HSE06 gives Os on Ti's site in rutile TiO2 [P42/mnm] (charge +1, spin 3/2, about D2h symmetry, nucleus: Ti with 6 O at 1.91 to 2.01 Å, 3.6 Å from the atom with the most spin, mean of 4 alike) (remark: hardly checked against measurements for such a metal) a ⁴⁷Ti principal hyperfine coupling constant (smallest in magnitude) of -0.05 MHz, a principal value of A(⁴⁷Ti) with the second-largest magnitude of -0.14 MHz, a ⁴⁷Ti principal hyperfine coupling constant (largest in magnitude) of -0.64 MHz and a core contribution to A$_{iso}$(⁴⁷Ti) of 0.18 MHz.
HSE06 predicts that the Ti–Zn complex (Ti$_\text{Al}$–Zn$_\text{Al}$) in wurtzite aluminum nitride [P6$_{3}$mc] (charge -1, spin 1/2, about Cs symmetry, nucleus: Ti with 4 N at 1.90 to 2.10 Å, part of the defect and with the most spin) (remark: transition-metal guests' couplings missed their lab check; much of the isotropic part may be the PAW potential's error; the orbital term is left out, and may be large) has a ⁴⁷Ti principal hyperfine coupling constant (smallest in magnitude) of 23.1 MHz, a principal value of A(⁴⁷Ti) with the second-largest magnitude of 23.6 MHz, a ⁴⁷Ti principal hyperfine coupling constant (largest in magnitude) of 71.4 MHz and a core contribution to A$_{iso}$(⁴⁷Ti) of 55.5 MHz.